Simulation summary

GeCl4 adsorbed on hydrogen-passivated Si<sub>0.5</sub>Ge<sub>0.5</sub>(100)-(2×1) surface with a single H on every dimer atom (1.22 nm² cell) was studied in r2SCAN+rVV10 (remark: one random arrangement of the alloy), where its shortest distance from the molecule's Ge to the surface's H equals 3.06 Å.